| Formula | Method | Tantalum-bromine distance in the activated complex (bond being broken) [angstrom] | Modulus of the imaginary harmonic frequency of the transition structure on a rigid slab [cm^-1] | net Bader charge of the adsorbate at the transition state [e] | Zero-point energy contribution to the forward activation barrier [eV] |
|---|---|---|---|---|---|
| Ta(NH)Br* dissociation to Ta(NH)* + Br* over ε-TaN(10-11) with N termination | rev-vdW-DF2 | 3.32 | 61 | -0.74 | -0.02 |